TlSe-type InGaTe₂ [I4/mcm], +1% isotropic strain within the (110) plane; HISS; theoretical electronic band gap: 0.37 eV